Relaxed structures from a DFT study of these cases:
- W (Im-3m)
- pseudomorphic W on bare cubic TaN(100)

They can include metastable forms and reference structures, such as a clean host or a free molecule. Learned potentials proposed many of the starting structures, and made any amorphous part.

Whole layers (N3Ta3W), relaxed in r2SCAN+rVV10 with the first 2 atoms held:
7
Lattice="3.1022 0 0 0 3.1022 0 0 0 26.5" pbc="T T F"
Ta 0 0 2
N 1.551 1.551 2
Ta 1.906 1.906 4.088
N 0.367 0.367 4.329
N 1.899 1.899 6.31
Ta 0.343 0.343 6.627
W 1.939 1.939 8.399

Whole layers (N3Ta3W), relaxed in r2SCAN+rVV10 with the first 2 atoms held:
7
Lattice="3.1022 0 0 0 3.1022 0 0 0 26.5" pbc="T T F"
Ta 0 0 2
N 1.551 1.551 2
Ta 1.198 1.198 4.089
N 2.736 2.736 4.331
N 1.205 1.205 6.311
Ta 2.761 2.761 6.628
W 1.17 1.17 8.4

Whole layers (N3Ta3W, net moment 1.7 μB), relaxed in r2SCAN+rVV10 with the first 2 atoms held:
7
Lattice="3.1022 0 0 0 3.1022 0 0 0 26.5" pbc="T T F"
Ta 0 0 2
N 1.551 1.551 2
N 0 0 4.066
Ta 1.551 1.551 4.219
Ta 0 3.102 6.211
N 0.001 1.55 7.618
W 1.552 1.551 8.722

Whole layers (N3Ta3W), relaxed in r2SCAN+rVV10 with the first 2 atoms held:
7
Lattice="3.1022 0 0 0 3.1022 0 0 0 26.5" pbc="T T F"
Ta 0 0 2
N 1.551 1.551 2
Ta 1.918 1.911 4.088
N 0.377 0.371 4.343
N 1.91 1.91 6.315
Ta 0.343 0.356 6.641
W 2.078 1.916 8.409

Whole layers (N3Ta3W, net moment 1 μB), relaxed in r2SCAN+rVV10 with the first 2 atoms held:
7
Lattice="3.1022 0 0 0 3.1022 0 0 0 26.5" pbc="T T F"
Ta 0 0 2
N 1.551 1.551 2
Ta 1.551 1.545 4.114
N 0 3.095 4.251
N 1.552 1.545 6.3
Ta 0.001 3.096 6.595
W 1.55 1.544 8.362

Whole layers (N3Ta3W), relaxed in PBEsol with the first 2 atoms held:
7
Lattice="3.1022 0 0 0 3.1022 0 0 0 26.5" pbc="T T F"
Ta 0 0 2
N 1.551 1.551 2
Ta 1.548 1.548 4.116
N 3.099 3.099 4.206
N 1.548 1.548 6.288
Ta 3.099 3.099 6.495
W 1.546 1.546 8.306

Whole layers (N3Ta3W), relaxed in rev-vdW-DF2 with the first 2 atoms held:
7
Lattice="3.1022 0 0 0 3.1022 0 0 0 26.5" pbc="T T F"
Ta 0 0 2
N 1.551 1.551 2
Ta 1.55 1.55 4.131
N 3.101 3.101 4.25
N 1.55 1.55 6.332
Ta 3.101 3.101 6.576
W 1.551 1.551 8.391

Whole layers (N3Ta3W), relaxed in RPBE with the first 2 atoms held:
7
Lattice="3.1022 0 0 0 3.1022 0 0 0 26.5" pbc="T T F"
Ta 0 0 2
N 1.551 1.551 2
Ta 1.546 1.546 4.145
N 3.097 3.097 4.306
N 1.546 1.546 6.397
Ta 3.097 3.097 6.677
W 1.544 1.544 8.499

Whole layers (N3Ta3W2, net moment 0.4 μB), relaxed in r2SCAN+rVV10 with the first 2 atoms held:
8
Lattice="3.1022 0 0 0 3.1022 0 0 0 26.5" pbc="T T F"
Ta 0 0 2
N 1.551 1.551 2
Ta 1.954 1.955 4.121
N 0.412 0.413 4.504
N 1.945 1.947 6.404
Ta 0.39 0.392 6.718
W 1.948 1.951 8.597
W 0.399 0.402 10.023

Whole layers (N3Ta3W2), relaxed in PBEsol with the first 2 atoms held:
8
Lattice="3.1022 0 0 0 3.1022 0 0 0 26.5" pbc="T T F"
Ta 0 0 2
N 1.551 1.551 2
Ta 1.551 1.551 4.101
N 0 0 4.244
N 1.551 1.551 6.302
Ta 0 0 6.548
W 1.551 1.551 8.434
W 0 0 9.855

Whole layers (N3Ta3W2), relaxed in PBEsol with the first 2 atoms held:
8
Lattice="3.1022 0 0 0 3.1022 0 0 0 26.5" pbc="T T F"
Ta 0 0 2
N 1.551 1.551 2
Ta 1.896 1.896 4.079
N 0.355 0.355 4.341
N 1.863 1.863 6.31
Ta 0.308 0.308 6.575
W 1.871 1.871 8.463
W 0.324 0.324 9.883

Whole layers (N3Ta3W2), relaxed in rev-vdW-DF2 with the first 2 atoms held:
8
Lattice="3.1022 0 0 0 3.1022 0 0 0 26.5" pbc="T T F"
Ta 0 0 2
N 1.551 1.551 2
Ta 1.551 1.551 4.118
N 0 0 4.301
N 1.551 1.551 6.353
Ta 0 0 6.637
W 1.551 1.551 8.524
W 0 0 9.975

Whole layers (N3Ta3W2), relaxed in rev-vdW-DF2 with the first 2 atoms held:
8
Lattice="3.1022 0 0 0 3.1022 0 0 0 26.5" pbc="T T F"
Ta 0 0 2
N 1.551 1.551 2
Ta 1.932 1.932 4.215
N 0.387 0.387 4.72
N 1.926 1.926 6.576
Ta 0.373 0.373 6.885
W 1.928 1.928 8.797
W 0.38 0.38 10.234

Whole layers (N3Ta3W2), relaxed in RPBE with the first 2 atoms held:
8
Lattice="3.1022 0 0 0 3.1022 0 0 0 26.5" pbc="T T F"
Ta 0 0 2
N 1.551 1.551 2
Ta 1.551 1.551 4.139
N 0 0 4.385
N 1.551 1.551 6.437
Ta 0 0 6.751
W 1.551 1.551 8.654
W 0 0 10.139

Whole layers (N3Ta3W2), relaxed in RPBE with the first 2 atoms held:
8
Lattice="3.1022 0 0 0 3.1022 0 0 0 26.5" pbc="T T F"
Ta 0 0 2
N 1.551 1.551 2
Ta 1.893 1.893 4.268
N 0.339 0.339 4.849
N 1.886 1.886 6.722
Ta 0.334 0.334 7.034
W 1.887 1.887 8.976
W 0.339 0.339 10.44

Whole layers (N3Ta3W3, net moment 0.9 μB), relaxed in r2SCAN+rVV10 with the first 2 atoms held:
9
Lattice="3.1022 0 0 0 3.1022 0 0 0 26.5" pbc="T T F"
Ta 0 0 2
N 1.551 1.551 2
Ta 1.162 1.162 4.099
N 2.704 2.704 4.427
N 1.161 1.161 6.364
Ta 2.717 2.717 6.679
W 1.157 1.157 8.513
W 2.709 2.709 10.101
W 1.161 1.161 11.6

Whole layers (N3Ta3W3, net moment 0.8 μB), relaxed in r2SCAN+rVV10 with the first 2 atoms held:
9
Lattice="3.1022 0 0 0 3.1022 0 0 0 26.5" pbc="T T F"
Ta 0 0 2
N 1.551 1.551 2
Ta 1.548 1.551 4.1
N 3.099 0 4.285
N 1.547 1.552 6.315
Ta 3.098 0.001 6.631
W 1.547 1.552 8.452
W 3.098 0.001 10.05
W 1.547 1.552 11.54

Whole layers (N3Ta3W3, net moment 0.9 μB), relaxed in r2SCAN+rVV10 with the first 2 atoms held:
9
Lattice="3.1022 0 0 0 3.1022 0 0 0 26.5" pbc="T T F"
Ta 0 0 2
N 1.551 1.551 2
Ta 1.94 1.94 4.1
N 0.398 0.398 4.428
N 1.941 1.941 6.365
Ta 0.384 0.384 6.68
W 1.945 1.945 8.514
W 0.393 0.393 10.102
W 1.941 1.941 11.601

Whole layers (N3Ta3W3), relaxed in PBEsol with the first 2 atoms held:
9
Lattice="3.1022 0 0 0 3.1022 0 0 0 26.5" pbc="T T F"
Ta 0 0 2
N 1.551 1.551 2
Ta 1.553 1.553 4.103
N 0.002 0.002 4.242
N 1.553 1.553 6.297
Ta 0.002 0.002 6.556
W 1.553 1.553 8.401
W 0.002 0.002 9.988
W 1.553 1.553 11.464

Whole layers (N3Ta3W3), relaxed in rev-vdW-DF2 with the first 2 atoms held:
9
Lattice="3.1022 0 0 0 3.1022 0 0 0 26.5" pbc="T T F"
Ta 0 0 2
N 1.551 1.551 2
Ta 1.551 1.551 4.12
N 0 0 4.293
N 1.551 1.551 6.347
Ta 0 0 6.63
W 1.551 1.551 8.484
W 0 0 10.089
W 1.551 1.551 11.591

Whole layers (N3Ta3W3), relaxed in rev-vdW-DF2 with the first 2 atoms held:
9
Lattice="3.1022 0 0 0 3.1022 0 0 0 26.5" pbc="T T F"
Ta 0 0 2
N 1.551 1.551 2
Ta 1.909 1.909 4.12
N 0.367 0.367 4.441
N 1.911 1.911 6.396
Ta 0.354 0.354 6.692
W 1.914 1.914 8.549
W 0.361 0.361 10.146
W 1.909 1.909 11.657

Whole layers (N3Ta3W3), relaxed in RPBE with the first 2 atoms held:
9
Lattice="3.1022 0 0 0 3.1022 0 0 0 26.5" pbc="T T F"
Ta 0 0 2
N 1.551 1.551 2
Ta 1.551 1.551 4.138
N 0 0 4.357
N 1.551 1.551 6.422
Ta 0 0 6.728
W 1.551 1.551 8.597
W 0 0 10.229
W 1.551 1.551 11.761

Whole layers (N3Ta3W3), relaxed in RPBE with the first 2 atoms held:
9
Lattice="3.1022 0 0 0 3.1022 0 0 0 26.5" pbc="T T F"
Ta 0 0 2
N 1.551 1.551 2
Ta 1.908 1.908 4.257
N 0.36 0.36 4.811
N 1.911 1.911 6.704
Ta 0.358 0.358 7.011
W 1.912 1.912 8.909
W 0.36 0.36 10.52
W 1.91 1.91 12.068
